Computed values

polar orthorhombic HfO$_{2}$ (space group 29) with a cation-site Ti fraction of 12.5% ((001) film at 0% biaxial strain, one quasi-random Hf28Ti4O64 cell, uniform polarization reversal with oxygen crossing the cation planes, through Pbcm) was studied in r²SCAN+rVV10, where its average relative displacement of anions and cations on polarization reversal equals 0.696 Å and its effective charge per anion over the polarization reversal path equals -2.04 e.
polar o-HfO$_{2}$ with 6.25% of the cations replaced by Gd and 1.56% of the O sites left vacant as compensation ((111) film at 0% biaxial strain, one quasi-random Hf30Gd2O63 cell, uniform polarization reversal through the tetragonal structure) was studied in r²SCAN+rVV10 (remark: the tetragonal structure is distorted), where its average relative displacement of anions and cations on polarization reversal equals 0.538 Å and its effective charge per anion over the polarization reversal path equals -1.94 e.
Ca-Ti co-doped wurtzite AlN with 8.33% Ca and 8.33% Ti on the cation sites ((0001) film at +1% biaxial strain, one quasi-random Al40Ca4Ti4N48 cell, uniform polarization reversal through the layered hexagonal structure) was studied in r²SCAN+rVV10, where its average relative displacement of anions and cations on polarization reversal equals 1.109 Å and its effective charge per anion over the polarization reversal path equals -3.05 e.
Within r²SCAN+rVV10, polar orthorhombic (Pca21) Hf0.5Zr0.5O2 with Sr on 6.25% of the cation sites and compensating vacancies on 3.12% of the O sites ((111) film at +2% biaxial strain, one quasi-random Hf15Zr15Sr2O62 cell, uniform polarization reversal with oxygen crossing the cation planes, through Pbcm) is found to have an average relative displacement of anions and cations on polarization reversal of 0.738 Å and an effective charge per anion over the polarization reversal path of -2.01 e.
Within r²SCAN+rVV10, Sc,V-codoped polar orthorhombic ZrO$_{2}$ (Pca2₁) with 6.25% Sc and 6.25% V on the cation sites (stress-free, one quasi-random Zr28Sc2V2O64 cell, uniform polarization reversal with the polar and spacer layers swapping roles) is found to have an average relative displacement of anions and cations on polarization reversal of 0.460 Å and an effective charge per anion over the polarization reversal path of -1.94 e.
Within r²SCAN+rVV10, Mg-W co-doped wurtzite GaN with 37.5% Mg and 12.5% W on the cation sites (stress-free, one quasi-random Ga24Mg18W6N48 cell, uniform polarization reversal through the layered hexagonal structure) (remark: an electronic state is unsure) is found to have an average relative displacement of anions and cations on polarization reversal of 1.167 Å and an effective charge per anion over the polarization reversal path of -3.04 e.
polar o-HfO$_{2}$ with 6.25% of the cations replaced by Sr and 3.12% of the O sites left vacant as compensation ((111) film at -2% biaxial strain, one quasi-random Hf30Sr2O62 cell, uniform polarization reversal with the polar and spacer layers swapping roles) was studied in r²SCAN+rVV10, where its average relative displacement of anions and cations on polarization reversal equals 0.524 Å and its effective charge per anion over the polarization reversal path equals -1.96 e.
Within r²SCAN+rVV10, polar o-Hf$_{0.5}$Zr$_{0.5}$O$_{2}$ with 3.12% of the cations replaced by Sr and 1.56% of the O sites left vacant as compensation ((111) film at +1% biaxial strain, one quasi-random Zr16Hf15SrO63 cell, uniform polarization reversal with oxygen crossing the cation planes, through Pbcm) is found to have an average relative displacement of anions and cations on polarization reversal of 0.713 Å and an effective charge per anion over the polarization reversal path of -2.02 e.
Ca-Hf co-doped wurtzite Al$_{0.67}$Sc$_{0.33}$N with 4.17% Ca and 4.17% Hf on the cation sites (stress-free, one quasi-random Al28Sc16Hf2Ca2N48 cell, uniform polarization reversal through the layered hexagonal structure) was studied in r²SCAN+rVV10, where its average relative displacement of anions and cations on polarization reversal equals 1.009 Å and its effective charge per anion over the polarization reversal path equals -3.05 e.
polar orthorhombic (Pca21) Hf0.75Zr0.25O2 with uncompensated vacancies on 6.25% of the O sites (stress-free, one quasi-random Hf24Zr8O60 cell, uniform polarization reversal with oxygen crossing the cation planes, through Pbcm) was studied in r²SCAN+rVV10, where its average relative displacement of anions and cations on polarization reversal equals 0.678 Å and its effective charge per anion over the polarization reversal path equals -2.10 e.
Within r²SCAN+rVV10, polar o-Hf$_{0.5}$Zr$_{0.5}$O$_{2}$ with 3.12% of the cations replaced by Be and 1.56% of the O sites left vacant as compensation ((111) film at 0% biaxial strain, one quasi-random Zr16Hf15BeO63 cell, uniform polarization reversal with oxygen crossing the cation planes, through Pbcm) is found to have an average relative displacement of anions and cations on polarization reversal of 0.779 Å and an effective charge per anion over the polarization reversal path of -1.95 e.
Within r²SCAN+rVV10, Zn-Ti co-doped wurtzite AlN with 16.7% Zn and 16.7% Ti on the cation sites ((0001) film at +1% biaxial strain, one quasi-random Al32Zn8Ti8N48 cell, uniform polarization reversal through the layered hexagonal structure) is found to have an average relative displacement of anions and cations on polarization reversal of 1.126 Å and an effective charge per anion over the polarization reversal path of -3.02 e.